{"compound": "Ga2O3 with an amorphous structure", "system": "O atom (bonded to 3 Ga at 1.84 to 1.97 Å) (the lower in coupling of 2 such), defect-free, melt-quenched sample 7", "method": "r²SCAN", "remark": "such values missed their lab check; a learned potential made the glass", "NQCC C_Q for ¹⁷O [MHz]": 5.51, "quadrupolar asymmetry parameter ηQ": 0.72}
{"compound": "amorphous In-Ga-Zn-O (In:Ga:Zn = 3:2:1)", "system": "O atom (bonded to 2 In, 1 Ga and 1 Zn; 3.52 Å from the defect) at interstitial H (charge +1; as a hydroxyl; nearest metals In at 2.5 Å, Zn at 2.5 Å, Zn at 2.8 Å, In at 2.9 Å and In at 3.0 Å)", "method": "HSE06 on r²SCAN geometries", "remark": "such values missed their lab check; a learned potential made the glass", "NQCC C_Q for ¹⁷O [MHz]": 1.61}
{"compound": "amorphous In-Ga-Zn oxide (In:Ga:Zn = 1:4:1)", "system": "O atom (bonded to 3 Ga at 1.85 to 2.06 Å), defect-free, quenched sample 7", "method": "r²SCAN", "remark": "such values missed their lab check; a learned potential made the glass", "NQCC C_Q for ¹⁷O [MHz]": 5.09, "quadrupolar asymmetry parameter ηQ": 0.79}
{"compound": "amorphous In-Ga oxide (In:Ga = 1:2)", "system": "O atom (bonded to 2 In and 2 Ga at 1.87 to 2.51 Å), defect-free, quenched sample 5", "method": "HSE06 on r²SCAN geometries", "remark": "such values missed their lab check; a learned potential made the glass", "NQCC C_Q for ¹⁷O [MHz]": 4.66}